Computed values

According to DD-RSH-CAM, the phosphorus interstitial in HZO (HfZrO4) (space group P21, monoclinic) (an ordered alloy) (remark: the guest may have taken a host atom's site) has a dNN(P–Hf) at q = -3 of 2.39 Å.